Calculations on hexagonal Ga3 Ta2 Zr3 (P63/mcm) with DFT-r2SCAN yield a bulk modulus K of 145 GPa.
Calculations on Sr3Ag4Ga4 (Immm) with DFT-r2SCAN yield a bulk modulus K of 50 GPa.
With DFT-r2SCAN, we obtain for monoclinic Ag2 Al2 S1 Se3 (C2) a bulk modulus K of 57 GPa.
Calculations on triclinic Fe15 Pt40 Ru1 (P1) with DFT-r2SCAN yield a G-modulus of 69 GPa and an elastic modulus (E) of 188 GPa.
Calculations on monoclinic Co1 Cr2 Se4 (C2/m) with r2SCAN+rVV10 yield a formation enthalpy of -0.68 eV/atom.
Calculations on tetragonal Ca1 Ga2 Ni4 (I4/mcm) with DFT-r2SCAN yield a mass per unit volume of 6.90 g/cm³, an E_compound − E_competing phases of 35 meV per atom, an atomization energy per atom of 4.13 eV/atom and a total DOS at the Fermi energy of 0.67 per eV per atom.
Calculations on triclinic Be15 Ni1 O16 (P1) with DFT-r2SCAN yield a V/N of 7.1 Å³ per atom.
Calculations on HfTaC2 (R-3m) with r2SCAN, at 300 K with vibrations yield a mean atomic volume at T = 300 K (r²SCAN, lattice vibrations included) of 11.82 Å³ per atom.
With DFT-HSE06, we obtain for cubic ZnO2 a formation enthalpy of -0.78 eV/atom. In the lab, it shows a formation enthalpy of -300 kJ/mol.
With DFT-PBEsol, we obtain for the (30-31) surface of LaNi3Cu2 (P6/mmm) (no spin) a surface energy γ of 1.83 J/m².
With DFT-r2SCAN, we obtain for orthorhombic Bi1 Sc1 Zr2 (Cmcm) a bulk modulus K of 80 GPa.
With HSE06+D3, we obtain for orthorhombic Ge1 Se2 (Fdd2) a V/N of 27.9 Å³ per atom.
Calculations on YMnB (P4/nmm) with r2SCAN+rVV10 yield a V/N of 16.6 Å³ per atom.
With the study of adsorption in BEEF-vdW (on RPBE's structures), we obtain for the (131) surface of TaGa2 (Cmcm) a Bayesian error estimate σ for the adsorption energy of oxygen (BEEF-vdW) of 0.13 eV.
Calculations on rhombohedral Ba1 Ga2 I6 (R3) with r2SCAN+rVV10 yield a mass per unit volume of 4.41 g/cm³, an E_compound − E_competing phases of 5 meV per atom and an atomization energy per atom of 2.92 eV/atom.
With the study of adsorption in HSE06 (starting from r2SCAN's structures), we obtain for the (112) surface plane of tetragonal Ga1 Hf1 Rh2 (I4/mmm) a chlorine adsorption energy calculated with the HSE06 hybrid functional of -1.73 eV, a HSE06 adsorption energy of CO of -1.53 eV and a HSE06-calculated ΔE_Cl* − ΔE_CO* of -0.20 eV.